Task: estimate the DFT-r2SCAN result for AgGa2O2(AsO4) in C2/c.
Answer: formation energy -1.49 eV per atom

Task: estimate the DFT-r2SCAN result for tetragonal MnCu2SiSe4 in I-42m.
Answer: formation energy -0.51 eV per atom

Q: What does DFT-r2SCAN give for hexagonal ZrAl2Er2Ba5O13 in P63/mmc?
A: The formation energy is -3.42 eV per atom.

Q: What does r2SCAN+rVV10 give for triclinic C2H12F6N2O6P2U2 in P-1?
A: The formation energy is -1.78 eV per atom.

Task: estimate the r2SCAN+rVV10 result for triclinic Ac3NCl6 in P-1.
Answer: formation energy -2.71 eV per atom

Q: What does r2SCAN+rVV10 give for monoclinic C7H15F6N2O2P in P21?
A: The formation energy is -0.84 eV per atom.

Q: What does r2SCAN+rVV10 give for tetragonal BeMgTe2 in I-42d?
A: The formation energy is -0.71 eV per atom.

Task: estimate the DFT-r2SCAN result for hexagonal AlCoHf in P-62m.
Answer: formation energy -0.52 eV per atom

Q: What does r2SCAN+rVV10 give for tetragonal TiBa2S4 in I4/mmm?
A: The formation energy is -2.12 eV per atom.

Task: estimate the DFT-r2SCAN result for tetragonal Rh2VHf3 in P4/mmm.
Answer: formation energy -0.64 eV per atom

Q: What does DFT-r2SCAN give for monoclinic EuOHI in C2/m?
A: The formation energy is -1.98 eV per atom.

Q: What does DFT-r2SCAN give for FePt6Sn in P4/mmm?
A: The formation energy is -0.34 eV per atom.

Q: What does DFT-r2SCAN give for orthorhombic Al4Sr2Ba in Immm?
A: The formation energy is -0.23 eV per atom.

Task: estimate the r2SCAN+rVV10 result for IrSI in Pmmn.
Answer: formation energy -0.30 eV per atom

Q: What does DFT-r2SCAN give for rhombohedral ScBe2CsF8 in R-3?
A: The formation energy is -3.71 eV per atom.

Task: estimate the DFT-r2SCAN result for hexagonal Al6RuGe2 in P-62m.
Answer: formation energy -0.18 eV per atom

Q: What does r2SCAN+rVV10 give for orthorhombic Ag2DyTbTe4 in Cmm2?
A: The formation energy is -1.08 eV per atom.

Task: estimate the r2SCAN+rVV10 result for triclinic C20H38N2O8 in P-1.
Answer: formation energy -0.31 eV per atom

Q: What does r2SCAN+rVV10 give for monoclinic VSe3 in P21/m?
A: The formation energy is -0.58 eV per atom.

Task: estimate the DFT-r2SCAN result for orthorhombic SnPt2Y6 in Immm.
Answer: formation energy -0.86 eV per atom

Task: estimate the DFT-r2SCAN result for cubic FeCo4CuSe8 in F-43m.
Answer: formation energy -0.35 eV per atom

Q: What does r2SCAN+U give for Ba2AlMoO6 in I4/mmm?
A: The formation energy is -2.90 eV per atom.

Q: What does r2SCAN+U+rVV10 give for triclinic CuYCsBr6 in P1?
A: The formation energy is -1.54 eV per atom.

Task: estimate the DFT-r2SCAN result for monoclinic HgTiAs2O8 in C2/m.
Answer: formation energy -1.68 eV per atom

Task: estimate the DFT-r2SCAN result for orthorhombic Zn5Ir5Y2 in Pmmm.
Answer: formation energy -0.51 eV per atom

Task: estimate the r2SCAN+rVV10 result for TlHoGeCl6 in P312.
Answer: formation energy -1.77 eV per atom

Q: What does DFT-r2SCAN give for cubic Pa3Tl4SbO12 in Im-3m?
A: The formation energy is -2.53 eV per atom.

Task: estimate the DFT-r2SCAN result for trigonal Sn3Sr9N2 in P-3m1.
Answer: formation energy -0.79 eV per atom

Q: What does r2SCAN+rVV10 give for triclinic C12H18N4O in P-1?
A: The formation energy is -0.12 eV per atom.

Task: estimate the r2SCAN+rVV10 result for monoclinic ordered K0.5Li1.5PaSe3 in C2/m.
Answer: formation energy -1.50 eV per atom

Q: What does DFT-r2SCAN give for YPt3Ga6 in P21/m?
A: The formation energy is -0.74 eV per atom.

Task: estimate the DFT-r2SCAN result for tetragonal Co4MgSi6 in I-42m.
Answer: formation energy -0.33 eV per atom